| compound | space group | case | theory | remark | result |
|---|---|---|---|---|---|
| hydroxylated α-cristobalite SiO₂(101) (single silanols, 4.9 OH/nm²) | - | N atom (in C4H11NSi; bonded to 2 C and Si; accepting an H bond from O) of the adsorbed product of the step O-SiMe2(NMe2)* + H → O-SiMe2(NMeCH2)* + H2 (earlier: SiMe2(NMe2)2 binds at O-H and loses NMe2 as HNMe2), coverage 0.61 per nm² | r²SCAN on r²SCAN+rVV10 geometries | the product may have lower forms | Bader charge on N in the ground state -1.55 e; Bader atomic charge q(N) in the core-hole final state, hole charge counted -1.35 e; increase in the adsorbate's Bader electron population with the core hole (an overestimate of the charge transfer) 0.11 |
| beta-Si3N4 | P63/m | Ge on Si's site next to a vacancy of N, charge -3, on the N site with 3 Si at 1.73 to 1.74 Å | r2SCAN | - | 2-atom average of the N net atomic charge (Bader) at 2.2 Å from the defect center -2.17 e; 2-atom average of the Si net atomic charge (Bader) at 2.3 Å from the defect center 2.02 e; Bader charge on a single N atom at 2.5 Å from the defect centre -2.23 e; Bader charge on a single Si atom at 3.0 Å from the defect centre 3.11 e; Bader charge on a single Si atom at 3.1 Å from the defect centre 3.11 e; Bader charge on a single N atom at 3.2 Å from the defect centre -2.35 e |